1. tetragonal PbTiO3 with a 180° domain wall parallel to (110), held at its room-temperature lattice: LDA on r2SCAN+rVV10 geometries (remark: not checked against measurements; may not be converged with the cell's length) barrier for the whole wall to move one step 80.7 mJ/m²
2. the 180° domain wall on (100) in tetragonal KNbO3, at -2% biaxial strain across the polar axis: HSE06 on r2SCAN+rVV10 geometries (remark: not checked against measurements; the path didn't fully converge; may not be converged with the cell's length) barrier for the whole wall to move one step 210.8 mJ/m²